* Y4SeS2 in No. 166, Br dopant on a S site, 1 in every 8 substituted: optB86b-vdW density of states within about 0.4 eV of the Fermi energy 0.627 states/eV per atom
* PtAuGa2 in P-3m1, Si substituting for Ga, 8.33% Si: WC density of states within about 0.4 eV of the Fermi energy 0.394 states/eV per atom
* La2YGaN in P4/mmm, neutral La vacancy, 30-atom cell: DFT (PBEsol) density of states within about 0.4 eV of the Fermi energy 0.610 states/eV per atom
* GaIrBaO6 in No. 149: vdW-DF2 density of states within about 0.4 eV of the Fermi energy 0.610 states/eV per atom
* Ti2ZrHfSi8 in No. 6, Ta dopant on a Ti site (site 1 of 2), 1 in every 4 substituted: rev-vdW-DF2 density of states within about 0.4 eV of the Fermi energy 0.338 states/eV per atom
* Sn2GeSi in No. 186, Sb dopant on a Sn site (next to 1 Ge and 3 Sn), 1 in every 16 substituted: HSE06 hybrid DFT density of states within about 0.4 eV of the Fermi energy 0.197 states/eV per atom
* Ta2Nb3C2N3 in P3m1, neutral N vacancy (site 2 of 3), 40-atom cell: r2SCAN+SOC density of states within about 0.4 eV of the Fermi energy 0.411 states/eV per atom
* Ga4Au3RhCa2 in No. 115: BEEF-vdW density of states within about 0.4 eV of the Fermi energy 0.430 states/eV per atom
* TaZr3Se8, neutral Se monovacancy (site 3 of 4) in a sheet, 36-atom supercell: DFT (PBEsol) density of states within about 0.4 eV of the Fermi energy 0.337 states/eV per atom
* AgLa5 in No. 123: r2SCAN meta-GGA density of states within about 0.4 eV of the Fermi energy 1.373 states/eV per atom
* Ni5Ca in No. 191: r2SCAN+rVV10 density of states within about 0.4 eV of the Fermi energy 1.040 states/eV per atom, degree of spin polarisation around E_F -65.57 %, maximum site-projected spin moment 0.609 Bohr magnetons
* Ga2VNb3C2 in No. 156, Al dopant on a Ga site (next to 6 Ga, 3 Nb and 3 V), 1 in every 8 substituted: r2SCAN+SOC density of states within about 0.4 eV of the Fermi energy 0.437 states/eV per atom
* Al6CuNi2Rh3 in No. 12, Ag dopant on a Rh site (site 1 of 2), 1 in every 9 substituted: DFT (PBEsol) density of states within about 0.4 eV of the Fermi energy 0.430 states/eV per atom
* GaAuSc in No. 189, Zn dopant on a Ga site, doped with 16.7% zinc: DFT (PBEsol) (remark: doubtful) density of states within about 0.4 eV of the Fermi energy 0.369 states/eV per atom
* Au2Sr2Sb in No. 127: DFT (PBEsol) density of states within about 0.4 eV of the Fermi energy 0.431 states/eV per atom, arithmetic mean of the Voigt and Reuss shear moduli 21.58 GPa, E_VRH 57.02 GPa, second-order elastic constant C11 77.35 GPa, second-order elastic constant C12 43.77 GPa, second-order elastic constant C13 38.36 GPa
* Ti5Si in Cmmm: HSE06 hybrid DFT density of states within about 0.4 eV of the Fermi energy 0.726 states/eV per atom
* AlAu in No. 129: HSE06 hybrid DFT density of states within about 0.4 eV of the Fermi energy 0.228 states/eV per atom
* GaSn12Ge17C6 in No. 8: DFT-LDA density of states within about 0.4 eV of the Fermi energy 0.105 states/eV per atom
* Ta2Cr2C3 in No. 2, neutral interstitial He atom, 35-atom supercell: HSE06 hybrid DFT density of states within about 0.4 eV of the Fermi energy 0.318 states/eV per atom
* Zr3HfS6 in No. 12, Se dopant on a S site (site 2 of 2), 1 in every 18 substituted: r2SCAN+SOC (remark: doubtful: the cells may differ in a second way, such as a distortion that only some of them made, so their differences needn't come from the stated change) density of states within about 0.4 eV of the Fermi energy 0.338 states/eV per atom
* TiCo2Pt in P4/mmm: DFT (PBEsol) density of states within about 0.4 eV of the Fermi energy 1.001 states/eV per atom
* Zn5Ag in No. 189, neutral Zn monovacancy (next to 2 Ag and 10 Zn), 36-atom supercell: r2SCAN meta-GGA density of states within about 0.4 eV of the Fermi energy 0.192 states/eV per atom
* AlCo2Ta in No. 225, Ir dopant on a Co site, 1 in every 16 substituted: r2SCAN meta-GGA density of states within about 0.4 eV of the Fermi energy 0.202 states/eV per atom, degree of spin polarisation around E_F 98.53 %, net spin magnetic moment per cell 16 Bohr magnetons, maximum site-projected spin moment 1.254 Bohr magnetons
* VMo3S4Te4 in No. 44, neutral Mo monovacancy (4-fold site), 24-atom supercell: rVV10 (remark: doubtful: it relaxed to a cell whose proportions differ from the given one's by over 8%) density of states within about 0.4 eV of the Fermi energy 0.421 states/eV per atom
* Mg3Y2Co2 in Cmmm, neutral Y-on-Co antisite, 35-atom cell: GAM density of states within about 0.4 eV of the Fermi energy 0.821 states/eV per atom, degree of spin polarisation around E_F -19.73 %, net spin magnetic moment per cell 6.523 Bohr magnetons, maximum site-projected spin moment 1.381 Bohr magnetons
* Sn3Co2Mn in No. 65: DFT (PBEsol) density of states within about 0.4 eV of the Fermi energy 0.708 states/eV per atom, degree of spin polarisation around E_F -24.04 %, maximum site-projected spin moment 2.570 Bohr magnetons
* D024 TiPt3 in P63/mmc: r2SCAN+D3(BJ) density of states within about 0.4 eV of the Fermi energy 0.506 states/eV per atom
* ScCuGa2 in Cmcm, Ag substituting for Cu, 1 in 8: DFT (PBEsol) density of states within about 0.4 eV of the Fermi energy 0.402 states/eV per atom
* VNbN2 in No. 187, Sn dopant on a Nb site (site 2 of 2), 1 in every 12 substituted: r2SCAN meta-GGA density of states within about 0.4 eV of the Fermi energy 0.326 states/eV per atom
* ε-Al8Fe5, Mn dopant on an Al site (12-fold site), 1 in every 16 substituted: HSE12 density of states within about 0.4 eV of the Fermi energy 0.232 states/eV per atom, degree of spin polarisation around E_F -7.20 %, maximum site-projected spin moment 3.368 Bohr magnetons
* Y3AuZn2 in P4/mmm, neutral Zn vacancy, 24-atom cell: DFT (PBEsol) density of states within about 0.4 eV of the Fermi energy 0.838 states/eV per atom
* MoP in No. 156, Bi dopant on a Mo site, 1 in every 18 substituted: r2SCAN meta-GGA density of states within about 0.4 eV of the Fermi energy 0.382 states/eV per atom